formula & symmetry & case & theory & remark & result \\
\hline
ferroelectric orthorhombic HfO$_{2}$ & - & Ta–H defect pair (Ta$_\text{Hf}$–H$_\text{i}$), charge -3, spin 1/2, about C1 symmetry, nucleus: Hf with 8 O at 2.03 to 2.61 Å, 3.65 Å from the atom with the most spin & DD-PBE0 on HSE06 geometries & the electron may be partly the host's own & net spin on the atom (in its Voronoi cell) 0.005 electrons \\
diamond cubic Si & Fd-3m & Au on Si's site next to Se on Si's site, charge +2, spin 1/2, about Cs symmetry, nucleus: Si with 4 Si at 2.35 to 2.36 Å, 3.74 Å from the atom with the most spin & HSE06 & - & net spin on the atom (in its Voronoi cell) 0.022 electrons; net s spin on the atom (in its PAW sphere) 0.001 electrons; net p spin on the atom (in its PAW sphere) 0.010 electrons; net d spin on the atom (in its PAW sphere) 0.001 electrons \\
4H-SiC & P6$_{3}$mc & Mg–Si defect pair (MgSi–SiC), 4H polytype, charge +3, spin 1/2, on the quasi-cubic site of C and the quasi-cubic site of Si, about Cs symmetry, nucleus: Si with 4 C at 1.88 to 1.93 Å, 2.93 Å from the atom with the most spin & PBEsol on HSE06 geometries & - & net spin on the atom (in its Voronoi cell) 0.015 electrons \\
HfSiO$_{4}$ & I4$_{1}$/amd & F–N defect pair (FO–NO), charge +1, spin 1/2, about Cs symmetry, nucleus: Hf with 6 O at 2.05 to 2.24 Å, 1 N at 2.19 Å and 1 F at 2.61 Å, 2.19 Å from the atom with the most spin & r2SCAN on HSE06 geometries & - & net spin on the atom (in its Voronoi cell) -0.006 electrons \\